With DFT-r2SCAN, we obtain for an O atom (bonded to 1 In, 1 Ga and 2 Zn; 3.98 Å from the defect) at interstitial H (charge +1; as a hydroxyl; nearest metals Zn at 2.4 Å, Zn at 2.6 Å, In at 2.7 Å, Ga at 3.0 Å and In at 3.0 Å) in a-InGaZnO4 obtained at a quenching rate of 270 K ps⁻¹ (remark: such values missed their lab check; a learned potential made the glass; includes a lasting rearrangement of the glass) a nuclear quadrupole coupling constant C_Q of ¹⁷O of 3.83 MHz and a quadrupolar asymmetry of 0.59.
Calculations on gaseous PMe2(NHtBu) (name: (tert-butylamino)dimethylphosphine) with binary-encounter-Bethe (BEB) theory on Hartree-Fock orbitals with an ωB97M-V threshold (remark: not checked against measurements) yield a total EI cross section (70 eV) of 22.0 Å², a total EI cross section (100 eV) of 21.4 Å², a total EI cross section (200 eV) of 16.8 Å², a total EI cross section (500 eV) of 9.78 Å² and a total EI cross section (1000 eV) of 5.90 Å².